formula	symmetry	system	theory	remark	result
3C-SiC (space group F-43m) doped with 3.0×10²¹ cm⁻³ Be occupying 6.25% of the Si sites	-	neutral impurities periodically arranged on sites of -43m symmetry, undoped crystal's r2SCAN cell dimensions, no spin-orbit interaction	r²SCAN	the same calculation in HSE06 missed its lab check; another form is close in energy, and other methods may prefer it	theoretical change in the band gap (undoped host with as many holes in jellium) 0.153 eV; optical effective mass (undoped host with as many holes in jellium) 0.778 m_e; unscreened plasma energy (undoped host with as many holes in jellium) 3.27 eV
Zr in place of one Si atom 4.9 Å below the Ni/Si-terminated NiSi(111) surface	-	axes b < a < c	rev-vdW-DF2	this method missed its lab check on pure metals	substitution energy (Zr taken from solid Zr, Si returned to solid Si) 0.63 eV
pseudomorphic Si0.5Ge0.5 on Si(001)	-	Ge atom (bonded to 2 Si at 2.42 to 2.47 Å and 1 Ge at 2.45 Å; 2.1 Å from the defect's centre; 6.4 Å into the Si0.5Ge0.5 from the interface) at a Ge vacancy (charge -1; spin moment 1 μB; 7.8 Å into the Si0.5Ge0.5 from the interface) in a stack	PBEsol ΔSCF on HSE06 geometries	atoms' shifts narrowly missed their lab check; one small model of the interface; the mean of any spin-split line	core-level Ge 2p binding-energy shift (relative to the same atom without the defect) -0.73 eV
Re segregated at the Σ5 (310)[001] symmetric tilt grain boundary in fcc Cu	-	areal solute density 1/0.81 nm⁻²	PBEsol	only its sign in r2SCAN was checked against measurements	Rice-Wang change in the work of separation per solute atom (negative if embrittling) (solute left where the cleavage finds it) 1.54 eV
the reaction Si2Cl6* → SiCl2SiCl3* + Cl* on Si-terminated CoSi2(111) precovered with 2.7 (EtCp) per nm²	-	1.49 nm² cell	harmonic transition-state theory on optB88-vdW//rev-vdW-DF2	the same calculation in rev-vdW-DF2 missed its lab check on clean surfaces' barriers; the barrier may be too high, as the path starts above the reactants' lowest state; the layer rearranges into a higher form than its reference, and a lower one may exist; the barrier may be too low, as DFT didn't follow the whole path; may be too fast, as any rise to the separated fragments isn't counted	log10 of the forward rate constant in s⁻¹ (200 °C) -3.2; log10 of the forward rate constant in s⁻¹ (300 °C) -0.3; log10 of the forward rate constant in s⁻¹ (400 °C) 1.7; log10 of the reaction probability per collision from the gas (300 °C, if the layer doesn't block it) -12.3
substrate-free ZrO₂ film with a thickness of 6 cation layers, cut parallel to the (100) plane of the polar Pca21 crystal	-	2 Sc_Zr (2nd cation layer) + 1 V_O per 1×2 cell, cell area 51 Å², clean slab, polar axis ∥ [001]	LDA on r²SCAN+rVV10 geometries	the same calculation in r2SCAN+rVV10 missed its lab check; includes a move of the O vacancy to the surface; includes a rearrangement of a face with the dopants in the middle	segregation energy from the film's middle (negative if favorable) -0.247 eV per Sc
alpha-Al2O3	R-3c	Ca on Al's site next to Si on Al's site, charge +2, spin 1, about C1 symmetry, nucleus: O with 3 Al at 1.86 to 1.94 Å, 1 O at 2.13 Å and 1 Ca at 2.14 Å, 5.82 Å from the atom with the most spin	r²SCAN on HSE06 geometries	in a test radical the isotropic part was over 25% off the all-electron value	isotropic ¹⁷O hyperfine coupling a -41.2 MHz; axial ¹⁷O hyperfine coupling b (A∥ = a + 2b) -33.9 MHz
interstitial O near SiO₂-covered polar faces of Al₀.₂₅Ga₀.₇₅N	-	5.1 Å into the Al0.25Ga0.75N from interface 2, the N face, (000-1), of Al0.25Ga0.75N against SiO2, bonded to 2 Al + 2 Ga at charge +2, bonded to 3 Al at charge -2	HSE06	one site in one model	net spin moment (charge state 0) 0.00 μB; length of the O atom's shortest bond, to N (charge state 0) 1.437 Å; intrinsic atomic orbital (IAO) charge of the O atom (charge state 0) -0.57 e